Simulation summary

When K2TeCl4 in No. 139 is calculated with BEEF-vdW, the volume is 33.6 Å³ per atom.